{"compound": "Th(100) [Fm-3m]/ZnS(10-10) [P63mc] [4H polytype] Schottky contact", "method": "r2SCAN+rVV10 with HSE06 band edges", "remark": "this method failed a lab check: a barrier's change between two metals on one substrate", "electron barrier [eV]": 0.80, "hole barrier [eV]": 2.64}
{"compound": "P6/mmm ThNi2(10-11) on C2/m As2Te3(100)", "method": "r2SCAN+rVV10 with HSE06 band edges", "remark": "this method failed a lab check: a barrier's change between two metals on one substrate", "electron barrier [eV]": 0.22, "hole barrier [eV]": 0.44}
{"compound": "WB(001) [I41/amd]/Al2O3(01-12) [R-3c] Schottky contact", "method": "r2SCAN+rVV10 with HSE06 band edges", "remark": "this method failed a lab check: a barrier's change between two metals on one substrate", "electron barrier [eV]": 3.67, "hole barrier [eV]": 4.53}
{"compound": "Pm-3m HoTl(100) on P63/m Si3N4(10-10)", "method": "r2SCAN+rVV10 with HSE06 band edges", "remark": "this method failed a lab check: a barrier's change between two metals on one substrate; 4f levels left out", "electron barrier [eV]": 2.97, "hole barrier [eV]": 2.82}
{"compound": "LaSe on 3C-SiC(001)", "method": "r2SCAN with HSE06 band edges", "remark": "this method failed its lab check", "electron barrier [eV]": 0.91, "hole barrier [eV]": 1.31}
{"compound": "YIn3/AlGaAs2(110) interface", "method": "r2SCAN with HSE06 band edges", "remark": "this method failed its lab check", "electron barrier [eV]": 0.88, "hole barrier [eV]": 0.86}
{"compound": "NbSi2 on CdS(10-10)", "method": "r2SCAN with HSE06 band edges", "remark": "this method failed a lab check: a barrier's change between two contacts on one III–V crystal; this method failed a lab check: a barrier's change between two nitrides or other such compounds on Si or Ge", "electron barrier [eV]": 0.07, "hole barrier [eV]": 2.09}
{"compound": "RuAl(110) on MgSiN2(100) (β-NaFeO2 structure)", "method": "r2SCAN+rVV10 with HSE06 band edges", "electron barrier [eV]": 3.12}
{"compound": "Co(100) [Fm-3m]/ZnAl2Se4(100) [I-4] Schottky contact", "method": "r2SCAN+rVV10 with HSE06 band edges", "remark": "this method failed a lab check: a barrier's change between two metals on one substrate", "electron barrier [eV]": 1.95, "hole barrier [eV]": 1.28}
{"compound": "TiAl(101) on LiGaO2(010) (β-NaFeO2 structure)", "method": "r2SCAN+rVV10 with HSE06 band edges", "electron barrier [eV]": 0.94}
{"compound": "P63/mmc Mo2GaC(0001) on R-3m Th3N4(0001)", "method": "r2SCAN+rVV10 with HSE06 band edges", "remark": "this method failed a lab check: a barrier's change between two metals on one substrate", "electron barrier [eV]": 0.47, "hole barrier [eV]": 1.76}
{"compound": "single-layer MoTe2 on a Hf(10-10) electrode", "method": "r2SCAN+rVV10 with HSE06 band edges", "remark": "this method failed a lab check: a barrier's change between two contacts, against spectra", "electron barrier [eV]": 0.747, "hole barrier [eV]": 0.629}
{"compound": "Ti3Pd5 on SiGe(001)", "method": "r2SCAN with HSE06 band edges", "remark": "this method failed its lab check", "electron barrier [eV]": 0.72, "hole barrier [eV]": 0.31}
{"compound": "RhSb/ZnO(10-10) interface", "method": "r2SCAN with HSE06 band edges", "remark": "this method failed its lab check", "electron barrier [eV]": 0.05, "hole barrier [eV]": 2.45}
{"compound": "CoGa/Si(110) interface", "method": "r2SCAN with HSE06 band edges", "remark": "this method failed its lab check", "electron barrier [eV]": 0.63, "hole barrier [eV]": 0.49}
{"compound": "NiB(010) [Cmcm]/InSe(0001) [P-6m2] Schottky contact", "method": "r2SCAN+rVV10 with HSE06 band edges", "remark": "this method failed a lab check: a barrier's change between two metals on one substrate", "electron barrier [eV]": 0.05, "hole barrier [eV]": 1.05}
{"compound": "NbAl3/Ga2AsP(110) interface", "method": "r2SCAN with HSE06 band edges", "remark": "this method failed its lab check", "electron barrier [eV]": 0.82, "hole barrier [eV]": 0.99}
{"compound": "TiGe2/AlP(001) interface", "method": "r2SCAN with HSE06 band edges", "remark": "this method failed a lab check: a barrier's change between two contacts on one III–V crystal; this method failed a lab check: a barrier's change between two nitrides or other such compounds on Si or Ge", "electron barrier [eV]": 0.44, "hole barrier [eV]": 1.82}
{"compound": "Y5Si3 on Si(001), with segregated In", "method": "r2SCAN with HSE06 band edges", "remark": "this method failed its lab check", "electron barrier [eV]": 0.17, "hole barrier [eV]": 0.94}
{"compound": "Cu(111) [Fm-3m]/LiTaO3(11-20) [R3c] Schottky contact", "method": "r2SCAN+rVV10 with HSE06 band edges", "remark": "this method failed a lab check: a barrier's change between two metals on one substrate", "electron barrier [eV]": 1.07, "hole barrier [eV]": 4.18}
{"compound": "V3S(110) [I-42m]/BeO2H2(001) [P212121] Schottky contact", "method": "r2SCAN+rVV10 with HSE06 band edges", "remark": "this method failed a lab check: a barrier's change between two metals on one substrate", "electron barrier [eV]": 1.56, "hole barrier [eV]": 6.04}
{"compound": "B2O3 on InAlAs2", "method": "r2SCAN with hybrid band edges", "remark": "a learned potential made the glass; this method failed its lab check", "electron barrier [eV]": 4.237, "hole barrier [eV]": 4.786}
{"compound": "NbPt2/ZnO(0001) interface", "method": "r2SCAN with HSE06 band edges", "remark": "this method failed its lab check", "electron barrier [eV]": -0.80, "hole barrier [eV]": 3.30}
{"compound": "Li/GaP(001) interface", "method": "r2SCAN with HSE06 band edges", "remark": "this method failed a lab check: a barrier's change between two contacts on one III–V crystal; this method failed a lab check: a barrier's change between two nitrides or other such compounds on Si or Ge", "electron barrier [eV]": 0.83, "hole barrier [eV]": 1.41}